Rb$_{2}$SiP$_{4}$O$_{13}$ in P$\bar{1}$
functional: hybrid DFT (HSE06)
electronic permittivity: 2.35
refractive index: 1.53
birefringence: 0.022
reflectance below the gap: 0.044
electronic polarisability: 20.7 Å³ per formula unit

SnMgTm in I4/mmm, electrons in the conduction band
functional: hybrid DFT (HSE06)
highest power factor over relaxation time (300 K): 0.31 ×10¹⁰ W/(m K² s)
highest power factor over relaxation time (600 K): 0.17 ×10¹⁰ W/(m K² s)
highest power factor over relaxation time (900 K): 0.082 ×10¹⁰ W/(m K² s)

orthorhombic Cs₃TaS₄ in Pnma, orthorhombic, at 300 K
functional: r2SCAN+rVV10
lattice thermal conductivity within one 100 nm grain (a): 0.24 W/(m K)
lattice thermal conductivity within one 100 nm grain (b): 0.28 W/(m K)
lattice thermal conductivity within one 100 nm grain (c): 0.23 W/(m K)

CoSrLiF$_{6}$ in P2$_{1}$/c
functional: r2SCAN+U
rms displacement along one axis at 0 K (Li): 0.090 Å
rms displacement along one axis at 0 K (Sr): 0.042 Å
rms displacement along one axis at 0 K (Co): 0.041 Å
rms displacement along one axis at 0 K (F): 0.067 Å

Al$_{2}$CaSi$_{6}$O$_{16}$ in P1
functional: DFT (r2SCAN)
remark: signs depend on the cell's orientation
electrons' part of the Pockels coefficient (r22): -0.03 pm/V
electrons' part of the Pockels coefficient (r31): -0.09 pm/V
electrons' part of the Pockels coefficient (r32): 0.04 pm/V
electrons' part of the Pockels coefficient (r13): 0.05 pm/V
electrons' part of the Pockels coefficient (r41): 0.00 pm/V
electrons' part of the Pockels coefficient (r51): 0.05 pm/V

BiSbTe in Pnma
functional: HSE06 + spin-orbit coupling
undoped Seebeck coefficient (a, 300 K): -93 μV/K
undoped Seebeck coefficient (a, 600 K): -114 μV/K
undoped Seebeck coefficient (a, 900 K): -137 μV/K
undoped Seebeck coefficient (b, 300 K): 19 μV/K
undoped Seebeck coefficient (b, 600 K): 23 μV/K
undoped Seebeck coefficient (b, 900 K): 8 μV/K

SnInAgS$_{4}$ in Imma
functional: DFT (r2SCAN)
strongest infrared line: 214 cm-1
strongest infrared line's intensity: 732 km/mol
total infrared intensity: 2335 km/mol
highest polar longitudinal frequency: 351 cm-1

CaTi(SO4)3 in R3c, electrons
functional: r2SCAN + spin-orbit coupling
remark: The electrons are so heavy that they may hop rather than move in bands, which the calculation assumes
highest power factor over relaxation time (300 K): 6.5 ×10¹⁰ W/(m K² s)
highest power factor over relaxation time (600 K): 5.2 ×10¹⁰ W/(m K² s)
highest power factor over relaxation time (900 K): 4.5 ×10¹⁰ W/(m K² s)

Zn$_{2}$Si$_{2}$AsP$_{3}$ in C2
functional: DFT (r2SCAN)
static permittivity: 11.6

Pt$_{2}$PdMgO$_{6}$ in Cmmm, electrons in the conduction band
functional: r2SCAN + spin-orbit coupling
remark: The undoped crystal's own electrons and holes change the coefficient by 10 μV/K or more up to 10¹⁹ per cm³ at 900 K, and the second set's often at heavier doping and lower temperature too. Those values, of which some even have their sign reversed, hang on the gap, and on giving electrons and holes the same relaxation time. r2SCAN usually makes a gap too narrow. HSE06 gives these bands a gap of 2.18 eV
highest power factor over relaxation time (300 K): 11 ×10¹⁰ W/(m K² s)
highest power factor over relaxation time (600 K): 29 ×10¹⁰ W/(m K² s)
highest power factor over relaxation time (900 K): 44 ×10¹⁰ W/(m K² s)

Cu2MgGeSe4 in I-42m, electrons
functional: r2SCAN + spin-orbit coupling
remark: The undoped crystal's own electrons and holes change the coefficient by 10 μV/K or more up to 10¹⁸ per cm³ at 600 K and up to 10¹⁹ at 900 K, and the second set's often at heavier doping and lower temperature too. Those values hang on the gap, and on giving electrons and holes the same relaxation time. r2SCAN usually makes a gap too narrow. HSE06 gives these bands a gap of 1.15 eV
highest power factor over relaxation time (with a coefficient of at least 100 microvolt per K, 300 K): 1.2 ×10¹⁰ W/(m K² s)
highest power factor over relaxation time (with a coefficient of at least 100 microvolt per K, 600 K): 11 ×10¹⁰ W/(m K² s)

Tb2OS2 in P21/c, at 300 K
functional: DFT (r2SCAN)
lattice thermal conductivity: 3.7 W/(m K)
isotopically pure lattice thermal conductivity: 3.7 W/(m K)
lattice thermal conductivity in 100 nm grains: 2.5 W/(m K)
lattice thermal diffusivity: 2.0 mm²/s
isochoric heat capacity: 1.89 MJ/(m³ K)
heat capacity weighted anharmonic linewidth percent of frequency: 1.5

CoRb$_{3}$O$_{2}$ in Pnma
functional: DFT (r2SCAN)
rms displacement along one axis at 298 K (Rb): 0.177 Å
rms displacement along one axis at 298 K (Co): 0.129 Å
rms displacement along one axis at 298 K (O): 0.164 Å

YBi(AsO4)2 in I-4m2, electrons
functional: HSE06 + spin-orbit coupling
highest power factor over relaxation time (300 K): 7.8 ×10¹⁰ W/(m K² s)
highest power factor over relaxation time (600 K): 19 ×10¹⁰ W/(m K² s)
highest power factor over relaxation time (900 K): 31 ×10¹⁰ W/(m K² s)

Ga$_{2}$BaO$_{4}$ in Cmc2$_{1}$, at 300 K
functional: DFT (r2SCAN)
median free path (heat carriers): 35 nm
median speed (heat carriers): 2.4 km/s
median lifetime (heat carriers): 14 ps

Al$_{2}$Sr$_{3}$As$_{4}$ in C2/c, mobile holes (h⁺)
functional: HSE06 + spin-orbit coupling
highest power factor over relaxation time (300 K): 3.3 ×10¹⁰ W/(m K² s)
highest power factor over relaxation time (600 K): 8.4 ×10¹⁰ W/(m K² s)
highest power factor over relaxation time (900 K): 14 ×10¹⁰ W/(m K² s)